At the PET-OMAD-S (machine-learned potential) level, CsCl-type MgAg (under biaxial strain of +2.4% in the (110) plane) shows an energy relative to the unstrained cell of 7.814 meV/atom and a mean in-plane stress, positive in tension of 2.782 GPa.